First-principles data

- LiMgPdSn-type TiFeCoSn, Sn_Co⁰ defect, 32 atoms per supercell: DFT (PBEsol) N(E) within ~0.4 eV of E_F 0.595 states/eV per atom, spin polarisation in the vicinity of the Fermi level 41.71 %, total spin moment m_s of the cell 9.002 μB, maximum local spin moment 1.107 μB
- Fe1 Nb4 Ta3 (space group P4/mmm, no. 123), V_Ta⁰ defect (14-fold site), 32 atoms per supercell: DFT (PBEsol) N(E) within ~0.4 eV of E_F 1.111 states/eV per atom, spin polarisation in the vicinity of the Fermi level 2.47 %, maximum local spin moment 1.390 μB
- Ge2 Te16 Ti9 (space group C2/m, no. 12), intermediate defect pair: DFT (r2SCAN) N(E) within ~0.4 eV of E_F 0.473 states/eV per atom
- Nb3Au2 (space group I4/mmm), Co substituting for Au, 25% Co: DFT (PBEsol) N(E) within ~0.4 eV of E_F 0.886 states/eV per atom
- TaNbMoRh (space group F-43m), neutral Rh vacancy, 32-atom cell: AM05 N(E) within ~0.4 eV of E_F 0.852 states/eV per atom
- V2AlC MAX phase (space group P63/mmc), Si substituting for C, 1 in 8: DFT (r2SCAN) N(E) within ~0.4 eV of E_F 0.587 states/eV per atom
- Ga2 La1 Pd5 Y1 (space group P4/mmm, no. 123), La_Y⁰ defect, 36 atoms per supercell: DFT (r2SCAN) N(E) within ~0.4 eV of E_F 0.489 states/eV per atom
- cubic Laves phase TiCo2: r2SCAN+rVV10 N(E) within ~0.4 eV of E_F 1.309 states/eV per atom
- Ag1 Al4 (space group C2/m, no. 12): DFT (r2SCAN) N(E) within ~0.4 eV of E_F 0.337 states/eV per atom
- ScSe (space group P-6m2), Br substituting for Se, 1 in 18: HSEsol N(E) within ~0.4 eV of E_F 0.865 states/eV per atom
- Ca2 Ge3 Ni1 Pt4 (space group P-4m2, no. 115), C_i⁰ defect, 30 atoms per supercell: hybrid DFT (HSE06) N(E) within ~0.4 eV of E_F 0.409 states/eV per atom
- Ir1 Sn1 (space group P-3m1, no. 164), Mo_Sn defect, 1 out of 18: r2SCAN+rVV10 N(E) within ~0.4 eV of E_F 0.398 states/eV per atom
- Sb1 Sc5 Te4 (space group I4/m, no. 87), S_Te defect, 1 out of 12: BEEF-vdW N(E) within ~0.4 eV of E_F 0.681 states/eV per atom
- Cu3 Ni1 (space group P4/mmm, no. 123), O_i⁰ defect, 32 atoms per supercell: PBEsol+U N(E) within ~0.4 eV of E_F 0.397 states/eV per atom
- La1 Pt1 Sb1 (space group P63mc, no. 186), V_Sb⁰ defect, 24 atoms per supercell: DFT (LDA) N(E) within ~0.4 eV of E_F 0.354 states/eV per atom
- Mg1 S4 Sc1 Ti1 (space group Imma, no. 74), V_Mg⁰ defect, 28 atoms per supercell: DFT (r2SCAN) N(E) within ~0.4 eV of E_F 0.133 states/eV per atom, spin polarisation in the vicinity of the Fermi level 77.98 %, total spin moment m_s of the cell 2 μB, maximum local spin moment 0.442 μB